Computed values

cubic V2HfO7 [Pa-3, cubic] | G0W0 with the Bethe-Salpeter equation (from r2SCAN) | computed optical energy gap from BSE on top of G0W0: 3.64 eV | G0W0-BSE energy of the first direct exciton: 3.66 eV | computed exciton binding energy Eb accounted for in the optical band gap: 1.16 eV
alpha-Mn2SiO4 | r2SCAN+U+rVV10 | maximum magnetic moment on an individual atom: 4.25 μB | magnetization: 0.00 T | E(lowest non-FM order) − E(FM): -25 meV per magnetic atom; vs expt.: ordered moment = 4.33 μB (tephroite, single crystal, for Mn, 20 K, M2 site, antiferromagnetic component, in applied magnetic field, polarized neutron diffraction)